Simulation summary

[WC] Ti₂TaMoC₃ (P1̄), ordered P1̄ structure with 60% unlike-atom pairs (remark: doubtful: it includes the strain energy of another functional's geometry): total energy with respect to the P1̄ configuration with 80% unlike-atom pairs = -4.221 meV per atom